First-principles data

Zn/Ti co-substituted wurtzite AlN with cation-site fractions of 8.33% Zn and 8.33% Ti, (0001) film at +1% biaxial strain, one quasi-random Al40Zn4Ti4N48 cell, lowest unconstrained path found for polarization reversal in 48 formula units | r²SCAN (remark: not checked against measurements) | switching barrier 74.3 meV per formula unit
polar orthorhombic (Pca21) ZrO2 with Zn on 3.12% of the cation sites and compensating vacancies on 1.56% of the O sites, (111) film at +2% biaxial strain, one quasi-random Zr31ZnO63 cell, uniform polarization reversal with the polar and spacer layers swapping roles | LDA (remark: not checked against measurements) | switching barrier 24.9 meV per formula unit | energy of the reversed state relative to the start, with the dopants left in place 13.4 meV per formula unit | spontaneous polarization (half the charge switched along c) 46.2 μC/cm²
polar orthorhombic (Pca21) ZrO2 with La on 3.12% of the cation sites and H on 1.56% of the anion sites, stress-free, one quasi-random Zr31LaO63H cell, uniform polarization reversal with the polar and spacer layers swapping roles | r2SCAN+rVV10 (remark: not checked against measurements) | switching barrier 49.1 meV per formula unit | energy of the reversed state relative to the start, with the dopants left in place 14.8 meV per formula unit | spontaneous polarization (half the charge switched along c) 51.7 μC/cm²
La/Nb co-substituted Pca2₁ ZrO2 (La on 6.25% of cation sites, Nb on 6.25% of cation sites), (001) film at +2% biaxial strain, one quasi-random Zr28La2Nb2O64 cell, uniform polarization reversal with oxygen crossing the cation planes, through Pbcm | LDA (remark: not checked against measurements) | switching barrier 124.5 meV per formula unit | energy of the reversed state relative to the start, with the dopants left in place 0.3 meV per formula unit | spontaneous polarization (half the charge switched along c) 69.3 μC/cm²
Ca/Ti co-substituted wurtzite AlN with cation-site fractions of 16.7% Ca and 16.7% Ti, (0001) film at -2% biaxial strain, one quasi-random Al32Ca8Ti8N48 cell, uniform polarization reversal through the layered hexagonal structure | LDA (remark: not checked against measurements) | switching barrier 432.1 meV per formula unit | energy of the reversed state relative to the start, with the dopants left in place -6.0 meV per formula unit | spontaneous polarization (half the charge switched along c) 130.2 μC/cm²
polar orthorhombic (Pca21) HfO2 with Y on 6.25% of the cation sites and compensating vacancies on 1.56% of the O sites, (001) film at -3% biaxial strain, one quasi-random Hf30Y2O63 cell, uniform polarization reversal through the tetragonal structure | LDA (remark: not checked against measurements) | switching barrier 56.8 meV per formula unit | energy of the reversed state relative to the start, with the dopants left in place 20.7 meV per formula unit | spontaneous polarization (half the charge switched along c) 58.6 μC/cm²
Sc,H-codoped polar orthorhombic HfO2 (Pca2₁) with Sc on 3.12% of cation sites and H on 1.56% of anion sites, stress-free, one quasi-random Hf31ScO63H cell, uniform polarization reversal through the tetragonal structure | r²SCAN (remark: not checked against measurements) | switching barrier 81.7 meV per formula unit | energy of the reversed state relative to the start, with the dopants left in place 2.8 meV per formula unit | spontaneous polarization (half the charge switched along c) 51.0 μC/cm²
polar orthorhombic (Pca21) ZrO2, (011) film at 0% biaxial strain, uniform polarization reversal with the polar and spacer layers swapping roles | HSE06 on r2SCAN+rVV10 geometries (remark: not checked against measurements) | switching barrier 42.2 meV per formula unit
polar orthorhombic (Pca21) Hf0.5Zr0.5O2 with Sr on 3.12% of the cation sites and compensating vacancies on 1.56% of the O sites, (001) film at -3% biaxial strain, one quasi-random Zr16Hf15SrO63 cell, lowest unconstrained path found for polarization reversal in 32 formula units | PBEsol (remark: not checked against measurements; the path passes a structure below both polar states) | switching barrier 23.9 meV per formula unit
Zn/Si co-substituted wurtzite Al0.67Sc0.33N with cation-site fractions of 8.33% Zn and 8.33% Si, stress-free, one quasi-random Al24Sc16Si4Zn4N48 cell, uniform polarization reversal through the layered hexagonal structure | r²SCAN (remark: not checked against measurements) | switching barrier 126.3 meV per formula unit | energy of the reversed state relative to the start, with the dopants left in place 3.6 meV per formula unit | spontaneous polarization (half the charge switched along c) 113.4 μC/cm²
Mg/Ti co-substituted wurtzite GaN with cation-site fractions of 16.7% Mg and 16.7% Ti, (0001) film at +2% biaxial strain, one quasi-random Ga32Mg8Ti8N48 cell, uniform polarization reversal through the layered hexagonal structure | PBEsol (remark: not checked against measurements) | switching barrier 250.0 meV per formula unit | energy of the reversed state relative to the start, with the dopants left in place 0.7 meV per formula unit | spontaneous polarization (half the charge switched along c) 118.6 μC/cm²
polar orthorhombic (Pca21) Hf0.5Zr0.5O2 with Sn on 6.25% of the cation sites, (111) film at 0% biaxial strain, one quasi-random Hf15Zr15Sn2O64 cell, uniform polarization reversal through the tetragonal structure | LDA (remark: not checked against measurements) | switching barrier 53.5 meV per formula unit | energy of the reversed state relative to the start, with the dopants left in place 1.1 meV per formula unit | spontaneous polarization (half the charge switched along c) 55.4 μC/cm²
polar orthorhombic (Pca21) HfO2 with Er on 6.25% of the cation sites and compensating vacancies on 1.56% of the O sites, (111) film at 0% biaxial strain, one quasi-random Hf30Er2O63 cell, uniform polarization reversal with the polar and spacer layers swapping roles | LDA (remark: not checked against measurements) | switching barrier 59.2 meV per formula unit | energy of the reversed state relative to the start, with the dopants left in place 16.7 meV per formula unit | spontaneous polarization (half the charge switched along c) 51.8 μC/cm²
Ca/Sn co-substituted wurtzite AlN with cation-site fractions of 4.17% Ca and 4.17% Sn, stress-free, one quasi-random Al44Ca2Sn2N48 cell, lowest unconstrained path found for polarization reversal in 48 formula units | r2SCAN+rVV10 (remark: not checked against measurements) | switching barrier 84.9 meV per formula unit
Be/Sn co-substituted wurtzite AlN with cation-site fractions of 16.7% Be and 16.7% Sn, stress-free, one quasi-random Al32Be8Sn8N48 cell, lowest unconstrained path found for polarization reversal in 48 formula units | r²SCAN (remark: not checked against measurements) | switching barrier 71.7 meV per formula unit
polar orthorhombic (Pca21) ZrO2 with Si on 3.12% of the cation sites and Ti on 3.12% of the cation sites, stress-free, one quasi-random Zr30SiTiO64 cell, uniform polarization reversal with oxygen crossing the cation planes, through Pbcm | LDA (remark: not checked against measurements; the polar phase is strongly distorted) | switching barrier 128.7 meV per formula unit | energy of the reversed state relative to the start, with the dopants left in place -1.5 meV per formula unit | spontaneous polarization (half the charge switched along c) 77.1 μC/cm²
polar orthorhombic (Pca21) ZrO2 with Ho on 6.25% of the cation sites and compensating vacancies on 1.56% of the O sites, stress-free, one quasi-random Zr30Ho2O63 cell, lowest unconstrained path found for polarization reversal in 32 formula units | HSE06 on r2SCAN+rVV10 geometries (remark: not checked against measurements) | switching barrier 27.8 meV per formula unit